crystal & space group & method & In$_{2}$PAs–Ga$_{2}$PAs mixing energy (Pmc21 endmembers as reference) [meV atom⁻¹] \\
\hline
InGa3P2As2 & Cm & GFN1-xTB (tight binding) & -120.0 \\